First-principles data

With HSE06 ΔSCF on r2SCAN+rVV10 geometries, we obtain for a surface Zr atom (bonded to 6 O, and to N of the adsorbate; 1.5 Å below the adsorbate-free surface's top heavy atom) beside the adsorbed product of the step O-Zr(C5H5)(NMe2)2* + H2O → O-Zr(C5H5)(NMe2)(OH)* + HNMe2 (earlier: ZrCp(NMe2)3 binds at O-H and loses NMe2 as HNMe2) on hydroxylated monoclinic ZrO2(-111), with 4.5 bridging OH per nm² (coverage 0.75 per nm²) (remark: its lab check passed, but had no case like this; the product may have lower forms; less sure for a transition metal in a compound) a core-level Zr 3d5/2 binding-energy shift (relative to the substrate's own line) of -0.04 eV.